First-principles data

La3YSe6 (space group P3m1) was studied in DFT-r2SCAN, where its lowest optical phonon frequency at Γ (imaginary shown as negative) equals 44.16 cm⁻¹.
RuRh2Zn (space group I-4m2) was studied in DFT-PBEsol, where its lowest optical phonon frequency at Γ (imaginary shown as negative) equals 166.8 cm⁻¹, its phonon contribution to the basal-plane electrical resistivity at room temperature equals 12.90 μΩ cm, its ρph(300 K) along c equals 26.62 μΩ cm, its electron-phonon coupling constant λ equals 0.361 and its electron mean free path (EMFP) at room temperature equals 5.185 nm.